First-principles data

[v2-sregTM] CrCo2Te4 (space group C2/m), on the lattice of CrRh2Te4: DOS within ~0.2 eV of E_F = 0.410 states/eV per atom, spin polarization ratio near the Fermi energy = 71.78 %, largest local spin magnetic moment μ_spin = 3.125 Bohr magnetons
[PET-OMat-S (machine-learned potential)] V5W3Pd4 (space group I4mm), I4mm order with 33% unlike pairs: E − E(I4mm order, 50% unlike pairs) = -33.16 meV/atom
[r²SCAN] rhombohedral Y3Sc3Al2N8 (space group R3m), +1.5% strain along [1-100], no Poisson relaxation: E(ε) − E(0) = 2.929 meV/atom, applied uniaxial stress (σ > 0 for tension) = 5.214 GPa
[r²SCAN] orthorhombic Ta7W (space group Cmmm), +2% strain along [100], no Poisson relaxation: DOS within ~0.2 eV of E_F = 1.191 states/eV per atom, E(ε) − E(0) = 6.149 meV/atom, applied uniaxial stress (σ > 0 for tension) = 5.280 GPa